DFT results

Ag2Cu3F8 [C2/m] | GGA-PBEsol | bulk modulus K 36 GPa
Ba2Ga2Al2Se7S [Cm] | r²SCAN | bulk modulus K 31 GPa
CoPd4Pt4 [Cm] | EAM (force field) | bulk modulus K 270 GPa
Ti₅N [C2/c, monoclinic] | MACE-MPA-0 (machine-learned potential) | bulk modulus K 137 GPa
alpha-W | PET-MAD-S 1.6 (machine-learned potential) | bulk modulus K 234 GPa [experiment: bulk modulus = 310 GPa (bcc, 298 K)]
YCuOSe [P4/nmm, tetragonal] | SevenNet-0 (machine-learned potential) | bulk modulus K 85 GPa
AuAl₈ [I4/mmm, tetragonal] | SevenNet-l3i5 (machine-learned potential) | bulk modulus K 78 GPa
LaYMg₆ [P4/mmm, tetragonal] | r²SCAN | bulk modulus K 40 GPa
Fe2Te [P-3m1] | rVV10 | bulk modulus K 45 GPa
YAgSSe [R3̄m, rhombohedral] | GGA-PBEsol | bulk modulus K 71 GPa
Nb₈Ir [I4/mmm, tetragonal] | GGA-PBEsol | bulk modulus K 206 GPa
CoNiAs [F4̄3m, cubic] | PET-OMat-S (machine-learned potential) | bulk modulus K 163 GPa
KRbLiHgF6 [F-43m] | SevenNet-0 (machine-learned potential) | bulk modulus K 35 GPa
Nb2Mn3Ge [P63/mmc] | GGA-PBEsol | bulk modulus K 230 GPa
Hf₂PdNiSi₂ [R3m, rhombohedral] | MACE-MPA-0 (machine-learned potential) | bulk modulus K 153 GPa
Mg₂ZnCd₂O₅ [Cm, monoclinic] | SevenNet-0 (machine-learned potential) | bulk modulus K 107 GPa
K2VCl3F [Immm] | PET-OMat-S+D3(BJ) (machine-learned potential) (remark: not the ground state) | bulk modulus K 32 GPa
BaCa₂Br₆ [P3̄1m, trigonal] | GGA-PBEsol | bulk modulus K 21 GPa
Ir₂Co₃ [I4/mmm, tetragonal] | r²SCAN (remark: doubtful) | bulk modulus K 264 GPa
SrWGaO₅ [C2/c, monoclinic] | PET-MAD-S 1.6 (machine-learned potential) | bulk modulus K 116 GPa
Sc4TiN4 [I4/m] | GGA-PBEsol | bulk modulus K 179 GPa
Hf₂PtS₃Se₃ [Cm, monoclinic] | MACE-MPA-0+D3(BJ) (machine-learned potential) | bulk modulus K 34 GPa
HfTi₄C₂N₃ [C2/m, monoclinic] | PET-OMAD-S (machine-learned potential) | bulk modulus K 250 GPa
V2CoNiSi2 [R-3m] | GGA-PBEsol | bulk modulus K 184 GPa
Ba₃Ca₃AsP₅ [R3, rhombohedral] | HSE | bulk modulus K 46 GPa
Ta₅Nb₃Ru [Imm2, orthorhombic] | PET-OMat-S (machine-learned potential) | bulk modulus K 197 GPa
Al₄SeS₅ [Cm, monoclinic] | r2SCAN+D3(BJ) | bulk modulus K 44 GPa
Mn₅Co₆Si [Immm, orthorhombic] | MACE-MPA-0 (machine-learned potential) | bulk modulus K 175 GPa
NbAu₂ [Cmcm, orthorhombic] | PET-MAD-S 1.6 (machine-learned potential) | bulk modulus K 161 GPa
Sr₂CdTeO₆ [C2/m, monoclinic] | GGA-PBEsol | bulk modulus K 123 GPa
CoTeS₂ [R3̄m, rhombohedral] | MACE-MPA-0 (machine-learned potential) | bulk modulus K 66 GPa
Al2Ge2O7 [P21/c] | MACE-MPA-0 (machine-learned potential) | bulk modulus K 113 GPa